DFT results

According to DFT (r2SCAN), Cr2O3 (space group R-3c) has a density of 5.24 g/cm³, an energy above competing phases of -154 meV/atom and a cohesive energy of 5.53 eV/atom. In experiments on it, the density is 5.22 g/cm³ (eskolaite) and the cohesive energy is 5.5561 eV per atom (298 K). According to PBEsol+U, on the structure from r2SCAN+U, of the electrons alone, at long wavelengths, CrBe15O16 (space group P-4m2) has a refractive index of 1.870 and a birefringence of 0.078. At the DFT-PBEsol level, ordered YGa0.5Al2.5 (space group P4/mmm) shows a bulk modulus of 80 GPa. At the r2SCAN+rVV10 level, SnPt2SiSe2 (space group P21) shows a magnetic moment of 0.0 μB per atom. At the DFT (r2SCAN) level, Ba3TeO6 (space group Cc) shows a magnetic moment of 0.0 μB per atom. At the r2SCAN+rVV10 level, Te2Se (space group P31) shows a volume of 32 Å³ per atom. According to r2SCAN+U, CuCaO2 (space group Cmmm) has a shear modulus of 40 GPa and a Young's modulus of 109 GPa. According to DFT (r2SCAN), Nd2La4O9 (space group C2/m) (remark: 4f moments left out) has a magnetic moment of 0.0 μB per atom. At the r2SCAN+rVV10 level, BeLiSb (space group R3m) shows a density of 4.54 g/cm³, an energy above competing phases of 9 meV/atom and a cohesive energy of 3.10 eV/atom. According to r2SCAN, harmonic, RhGa2ScO6 (space group P-3m1) has a lowest optical phonon at Γ (negative if imaginary) by r2SCAN of 99 cm⁻¹, a highest phonon at Γ without the LO shift by r2SCAN of 677 cm⁻¹, a lowest phonon among the waves that double the cell (negative if imaginary) by r2SCAN of 55 cm⁻¹, a most imaginary phonon (negative, or 0 if there is none) by r2SCAN of 0 cm⁻¹, a top of the phonon spectrum by r2SCAN of 724 cm⁻¹ and a mean phonon frequency by r2SCAN of 391 cm⁻¹. At the DFT (r2SCAN) level, InZnF3(21-30) (space group P63/mmc) shows a surface energy of 0.3 J/m². At the DFT (r2SCAN) level, WYO3N(112) (space group P41) shows a surface energy of 1.1 J/m². At the r2SCAN+D4 level, LuTe2 (space group P-3m1) shows a formation energy of -1.1 eV per atom. According to DFT (r2SCAN), GaAgSi2As2P2(130) (space group C2) has a surface energy of 0.7 J/m². At the r2SCAN+rVV10 level, CsGeCl3 (space group I-43m) shows a shear modulus of 10 GPa and a Young's modulus of 24 GPa. At the r2SCAN+rVV10 level, TiKAs(001) (space group P4/nmm) shows a work function of 2.0 eV. At the DD-RSH-CAM with spin-orbit coupling level, Be2ZnSe3 (space group Imm2) shows a theoretical band gap of 3.7 eV. At the DFT (r2SCAN) level, In3Se4 (space group Fd-3m) shows a formation energy of -0.6 eV per atom. At the DFT-PBEsol level, CaMo2C3 (space group P63/mmc) shows a formation energy of 0.1 eV per atom. At the DFT (r2SCAN) level, AcHO (space group Pnma) shows a shear modulus of 38 GPa and a Young's modulus of 99 GPa. According to r2SCAN+rVV10, ScAsSe2S (space group Pnma) has a volume of 24 Å³ per atom. According to hybrid DFT (HSE06), BaC2O5 (space group Cm) has a theoretical least direct gap of 7.13 eV, a theoretical band gap with spin-orbit coupling of 7.10 eV, a density of 3.45 g/cm³ and an energy above competing phases of 45 meV/atom. At the r2SCAN, at 300 K with vibrations level, Co2MgO4 (space group P2/m) shows a volume at 300 K with vibrations by r2SCAN of 9.37 Å³ per atom. According to hybrid DFT (HSE06), GaZnON (space group P3m1) has a theoretical least direct gap of 2.36 eV and a density of 5.89 g/cm³. According to DFT (r2SCAN), Al3Os5 (space group P4/mmm) has a density of 15.75 g/cm³, an energy above competing phases of 109 meV/atom, a cohesive energy of 6.67 eV/atom and a states at Fermi level of 0.61 per eV per atom. According to DFT (r2SCAN), TaCuSe2(10-10) (space group P63mc) has a surface energy of 0.5 J/m². At the DFT (r2SCAN) level, In3SeS3(100) (space group I-43m) shows a surface energy of 0.2 J/m². According to DFT (r2SCAN), BiDy3Cs4Se2S6(02-21) (space group R-3m) has a surface energy of 0.4 J/m². According to r2SCAN+rVV10, Pd7Mg5Li17Ge7Te4 (space group R3m) has a density of 4.97 g/cm³, an energy above competing phases of 33 meV/atom, a cohesive energy of 3.35 eV/atom and a states at Fermi level of 0.20 per eV per atom. At the r2SCAN+rVV10 level, MgP8Te (space group P21/m) shows a theoretical Kane energy of the transition across the least direct gap of 1.06 eV. At the hybrid DFT (HSE06) level, Nb3Pr3Sr2O14 (space group C2) (remark: 4f levels left out) shows a theoretical band gap of 4.6 eV. According to DFT-PBEsol, the (100) surface of LiCuSb (space group F-43m) has a work function of 4.3 eV.